Compound  Space group  Case  Functional  Elastic shear modulus [GPa]  Young's modulus [GPa]  experiment
Cr3GeC  Cmcm, no. 63  -  r2SCAN  94  230  -
AgAuF4  I4/mcm  -  r²SCAN+rVV10  16  45  -
MgVH4  R-3m, no. 166  -  PBE  60  147  -
LuMgAg  P-62m, no. 189  -  r2SCAN  18  50  -
Zr3B4S  R-3m, no. 166  -  PBE  154.7  369  -
LaLu3S4  I4/mmm, no. 139  -  r2SCAN  45  118  -
Cs2CeF6  Fm-3m  -  r2SCAN  4  10  -
SrV2O6  Cmce, no. 64  -  r²SCAN+rVV10  17  41  -
CoAsO4  I4_1md, no. 109  -  r²SCAN+U  126  323  -
KPt6TlB2  P6/mmm, no. 191  -  r2SCAN  40  110  -
SrCaBi  I4/mmm, no. 139  -  r2SCAN  25.1  60  -
YThPSe3  P2_1/m, no. 11  -  r²SCAN+rVV10  42  107  -
KRu2As2  I4/mmm  -  r2SCAN  23  59  -
UO3  C2221  no spin  r2SCAN  37  89  -
MgBeO2  Pna21  -  r2SCAN  81  209  -
RbAuBr3  C2/m, no. 12  -  r2SCAN  5  14  -
ilmenite-type NaNbO3  R-3  -  r²SCAN+rVV10  45  117  -
Tl2Ca4O5  P-3m1, no. 164  -  r²SCAN+rVV10  39  96  -
ScHfOs2Ir6  Amm2, no. 38  -  r2SCAN  153  391  -
VC  P6_3/mmc, no. 194  -  r2SCAN  243  581  VC (Fm-3m): shear modulus = 157 GPa (298 K), Young's modulus = 422 GPa
TlTmTe2  P6_3/mmc, no. 194  -  r²SCAN+rVV10  21.5  54  -
NaLiTa2S4  Pnnm, no. 58  -  r2SCAN  58.8  145  -
Mg8O7(OH)2  P-1, no. 2  -  r²SCAN+rVV10  87  215  -
LuOsBeSi2  I-4m2, no. 119  -  PBE  53  141  -